DFT results

K3As in No. 194, in the unit cell of K3P by r2SCAN50 -> computed energy band gap 2.68 eV
Al6PAs2Sb3 in No. 156, (0001)-plane biaxial strain: -0.75% by DFT-HSE06 -> computed smallest direct gap 1.028 eV
Al5Zr4B3 in No. 187 by PET-OMAD-S (machine-learned potential) -> Debye temperature derived from elastic moduli 549.6 K
NiCo3V2 in No. 65, at a pressure of 5 GPa by DFT-HSE06 -> lowest optical phonon frequency at Γ (imaginary shown as negative) 115.1 cm-1
AgCuCdSiTe4 in I-4, -1% biaxial strain in the (110) plane by DFT-PBEsol -> lowest optical phonon frequency at Γ (imaginary shown as negative) 30.23 cm-1
CuRuMo4W2 in No. 47 by DFT-HSE06 -> computed energy band gap 0.00 eV
Mg4IrPdLa2 in No. 38 by optB88-vdW (remark: doubtful: it includes the strain energy of another functional's geometry) -> formation enthalpy -0.54 eV/atom
Pt2Mo in No. 71, -2% uniaxial deformation along [010] by r2SCAN+SOC -> computed energy band gap 0.00 eV
In3BAs4 in Pmm2 by DFT-HSE06 -> atomic volume 24.1 Å³/atom
Ni3Hf in No. 221 by DFT-PBEsol -> lowest optical phonon frequency at Γ (imaginary shown as negative) 148.3 cm-1
HgMg2STe2 in No. 44 by PBEsol+D3 -> atomic volume 29.0 Å³/atom
ZnCd3Te4 in No. 25 by PET-MAD-S 1.6 (machine-learned potential) -> lowest optical phonon frequency at Γ (imaginary shown as negative) 31.32 cm-1
Ni4N in Pm-3m, +1.2% biaxial strain in the (001) plane by DFT-PBEsol -> net magnetization 0.29 μB/atom
Hf2GeS4Se2 in No. 8, -1.5% uniaxial deformation along [010] by HSE06+D3(BJ) -> computed smallest direct gap 1.127 eV, strain energy 2.181 meV/atom, uniaxial stress σ (positive in tension) -2.137 GPa
Sn2Rh3IrTi2 in No. 21 by DFT-PBEsol -> K0 215 GPa
Zn3HgMgTe5 in No. 160 by MACE-MPA-0 (machine-learned potential) -> lowest optical phonon frequency at Γ (imaginary shown as negative) 22.94 cm-1